Calculated properties

DFT-LDA gives monoclinic GeBiSbSe₄ (space group Cm) (remark: doubtful: it includes the strain energy of another functional's geometry) a relative energy vs. the Pm ordering with 67% heteroatomic pairs of 1.642 meV atom⁻¹. DFT-LDA gives InGa2NAsP (space group Cm) (remark: doubtful: it includes the strain energy of another functional's geometry) a relative energy vs. the Pm ordering with 67% heteroatomic pairs of 6.076 meV atom⁻¹.